Calculated properties

| Formula | Case | Theory | Remark | Arrhenius activation energy of the reaction from the adsorbed state at 250 °C [eV] | log10 of the rate constant from the adsorbed state in s⁻¹ at 250 °C | log10 of the reverse rate constant in s⁻¹ at 250 °C | Activation energy from the local Arrhenius slope for gaseous product desorption at 250 °C [eV] | log10 of the desorption rate constant of the gaseous product in s⁻¹ at 250 °C | Base-10 logarithm of the reactive sticking coefficient, 250 °C |
|---|---|---|---|---|---|---|---|---|---|
| OH-terminated amorphous SiO₂ (4.1 OH nm⁻²) | reaction C2H3O2* + H2 → AcOH + H* at a full inhibitor layer of acetic acid (bound by AcOH + OH* → C2H3O2* + H2O; 3.4 per nm²), surface cell area 1.45 nm², p = 10 Pa | transition-state theory on HSE06-D3(BJ)//r2SCAN+rVV10 | r2SCAN+rVV10 missed its lab check on layers' densities and losses; one patch of a glass that a learned potential made; the slab has a lower form | 1.72 | -6.6 | 2.4 | 0.39 | 12.5 | -19.2 |